First-principles data

4H-silicon carbide, O interstitial neighboring the N interstitial, 4H polytype, charge +1, Cs symmetry, local vibrational mode: the 4th highest of 5 found about its light atoms by r²SCAN (remark: may lie within the host's longitudinal optical band) → fraction of the mode's kinetic energy localized on the defect's N atom 0.03, fraction of the mode's kinetic energy on a C atom 1.44 Å from the defect's N atom 0.03
diamond cubic Si (Fd-3m), O on Si's site, charge -1, C2v symmetry, local vibrational mode: the 2nd highest of 2, mostly of atoms other than the defect's O by r²SCAN → kinetic energy fraction of the mode localized on the larger contributor of the 2 Si neighbors at 1.68 Å from the defect O 0.42, lesser of the fractional contributions to the mode kinetic energy from the 2 Si neighbours 1.68 Å away from the O of the defect 0.42, fraction of the mode's kinetic energy localized on the defect's O atom 0.08
polar orthorhombic hafnium dioxide (Pca21), H interstitial neighboring C at the O position, charge -3, at a 4-fold site of O, C1 symmetry, local vibrational mode: the 2nd highest of 4 by r²SCAN → fraction of the mode's kinetic energy localized on the defect's H atom 0.96
gallium(III) nitride, H interstitial neighboring O at the N position, charge 0, Cs symmetry, local vibrational mode: the 2nd highest of 4 by r²SCAN → fraction of the mode's kinetic energy localized on the defect's H atom 0.95, fraction of the mode's kinetic energy localized on the defect's O atom 0.03, angle of the mode eigenvector to the crystallographic c axis at the defect's hydrogen atom 64 deg
α-quartz silicon dioxide (P3221), Si-site vacancy neighboring F at the O position, charge +1, C1 symmetry, local vibrational mode: the 2nd highest of 2 found about its light atoms, mainly a stretch of Si-F, in a phonon gap by r²SCAN (remark: further local modes may be missing) → fraction of the mode's kinetic energy localized on the defect's F atom 0.46, fraction of the mode's kinetic energy on a Si atom 1.57 Å from the defect's F atom 0.42, fraction of the mode's kinetic energy on one O atom 1.42 Å from the defect O atom 0.02, angle of the mode eigenvector to the crystallographic c axis at the defect's fluorine atom 73 deg